DFT results

BaCaHf2O6 [I-42m]
functional: SevenNet-0 (machine-learned potential)
mean atomic volume: 14 Å³/atom

CaMn2P2 [P-3m1], FM spin arrangement
functional: DFT (r2SCAN)
density of states within about 0.4 eV of the Fermi energy: 0.579 states/eV per atom
spin polarization P close to the Fermi level: -17.73 %
maximum atom-resolved spin moment: 2.628 μ_B